Simulation summary

SnCoCu2S4 (space group I-42m), at the r²SCAN equilibrium geometry
functional: r2SCAN0
calculated direct gap Eg^dir: 2.42 eV